First-principles data

## Sc4PtCo2Ga (space group R-3m, No. 166)
r2SCAN+rVV10 results
electronic density of states near the Fermi level (within about 0.2 eV): 0.373 states/eV per atom
spin polarization around the Fermi energy: 14.83 %
maximum site-projected spin moment: 1.550 μB

## Al2B2N3As (space group P3m1, No. 156)
HSE06 hybrid DFT results
calculated E_gap: 0.0 eV

## C2H6N4Se2 (space group P21/c)
rVV10 results
lowest optical phonon frequency at Γ (imaginary shown as negative): 54.00 cm-1

## ZrNbMo2N4 (space group P-3m1)
r2SCAN meta-GGA results
remark: doubtful: the average over energy may be far from the value at the Fermi level itself, and can even change the other way
electronic density of states near the Fermi level (within about 0.4 eV): 0.482 states/eV per atom

## Mn5CoSi6 (space group Immm, No. 71)
HSE12s results
remark: not the ground state
electronic density of states near the Fermi level (within about 0.4 eV): 0.337 states/eV per atom
spin polarization around the Fermi energy: -10.72 %
maximum site-projected spin moment: 4.138 μB

## SrAu2SnSe4 (space group I222, No. 23)
revPBE0 results
calculated E_gap: 2.4 eV

## BaMg6Cu2Au2 (space group Amm2, No. 38)
PET-OMAD-S (machine-learned potential) results
compression modulus: 53 GPa

## Cu2GaAlO4 (space group P-3m1, No. 164), (0001) biaxial strain, ε_∥ = +1.6%, ε_⊥ = 0
PET-MAD-S 1.6 (machine-learned potential) results
E_strain: 5.844 meV per atom
direction-averaged in-plane stress σ_ip (positive for tension): 5.426 GPa

## RhSnS (space group P2_1/c, No. 14)
SCAN results
formation energy from the elements: -0.6 eV per atom

## ZnHg4SeTe4 (space group Imm2)
HSE06 hybrid DFT results
calculated E_gap: 0.2 eV

## TiPdZn6 (space group C2/m)
DFT (PBEsol) results
electronic density of states near the Fermi level (within about 0.2 eV): 0.576 states/eV per atom

## Co5Pd3 (space group R3m), no spin
r2SCAN meta-GGA results
calculated E_gap: 0.0 eV